crystal; symmetry; case; functional; remark; result
monoclinic HfO2; P21/c; W-for-Hf substitution neighboring a S-for-O substitution, charge +1, spin 1/2, on the O site with 4 Hf at a mean 2.20 Å, about C1 symmetry, nucleus: S with 1 W at 2.27 Å and 3 Hf at 2.44 to 2.50 Å, part of the defect, 2.27 Å from the atom with the most spin; PBEsol on HSE06 geometries; -; "quadrupole coupling eQVzz/h of ³³S -8.28 MHz; net spin on the atom (in its Voronoi cell) 0.045 electrons"
diamond-cubic Ge; Fd-3m; S on Ge's site next to Si on Ge's site, at the measured lattice, charge +1, spin 1/2, about Cs symmetry, nucleus: S with 1 Si at 2.26 Å and 2 Ge at 2.45 Å, part of the defect, 2.97 Å from the atom with the most spin; DD-PBE0 on HSE06 geometries; -; "quadrupole coupling eQVzz/h of ³³S 18.7 MHz; net spin on the atom (in its Voronoi cell) 0.098 electrons"
AlN; -; Sc-for-Al substitution neighboring a S-for-N substitution, charge 0, spin 1/2, about Cs symmetry, nucleus: S with 3 Al at 2.19 Å and 1 Sc at 2.39 Å, part of the defect, 2.39 Å from the atom with the most spin; r2SCAN on HSE06 geometries; -; "quadrupole coupling eQVzz/h of ³³S 4.54 MHz; net spin on the atom (in its Voronoi cell) 0.079 electrons"
4H-SiC; P63mc; S-for-C substitution neighboring a B-for-Si substitution, 4H polytype, charge 0, spin 1/2, on the hexagonal site of C and the hexagonal site of Si, about Cs symmetry, nucleus: S with 1 B at 2.09 Å and 3 Si at 2.18 to 2.23 Å, part of the defect, 2.23 Å from the atom with the most spin; DD-PBE0 on HSE06 geometries; "the cell is far too small for this state; sensitive to the k-mesh"; "quadrupole coupling eQVzz/h of ³³S 2.67 MHz; net spin on the atom (in its Voronoi cell) 0.023 electrons"
Si; -; substitutional S neighboring substitutional Pt, charge -1, spin 1/2, about Cs symmetry, nucleus: S with 2 Si at 2.20 Å and 1 Pt at 2.40 Å, part of the defect, 2.4 Å from the atom with the most spin; HSE06; this charge is never the stable one; "quadrupole coupling eQVzz/h of ³³S 20.0 MHz; field-gradient asymmetry η 0.59; net spin on the atom (in its Voronoi cell) 0.019 electrons; net s spin on the atom (in its PAW sphere) -0.002 electrons; net p spin on the atom (in its PAW sphere) -0.008 electrons; net d spin on the atom (in its PAW sphere) 0.007 electrons"
ZnO; -; Zn vacancy neighboring a S-for-O substitution, charge -1, spin 1/2, about Cs symmetry, nucleus: S with 3 Zn at 2.30 to 2.31 Å, part of the defect and with the most spin; DD-PBE0 on HSE06 geometries; this charge is never the stable one; "quadrupole coupling eQVzz/h of ³³S -30.1 MHz; net spin on the atom (in its Voronoi cell) 0.548 electrons"
β-Ga2O3; -; S-for-O substitution neighboring a Fe-for-Ga substitution, charge 0, spin 5/2, on the O site with 3 Ga at a mean 1.91 Å and the Ga site with 6 O at a mean 2.00 Å, about C1 symmetry, nucleus: S with 2 Ga at 2.18 to 2.28 Å and 1 Fe at 2.31 Å, part of the defect, 2.31 Å from the atom with the most spin; PBEsol on HSE06 geometries; -; "quadrupole coupling eQVzz/h of ³³S -7.90 MHz; net spin on the atom (in its Voronoi cell) 0.167 electrons"
zinc-blende Si0.5Ge0.5; -; S-for-Si substitution, an ordered alloy, charge +1, spin 1/2, about Td symmetry, nucleus: S with 4 Ge at 2.51 Å, part of the defect, 2.51 Å from the atom with the most spin; HSE06; -; "quadrupole coupling eQVzz/h of ³³S 0.00 MHz; net spin on the atom (in its Voronoi cell) 0.045 electrons; net s spin on the atom (in its PAW sphere) 0.066 electrons; net p spin on the atom (in its PAW sphere) -0.025 electrons; net d spin on the atom (in its PAW sphere) 0.001 electrons"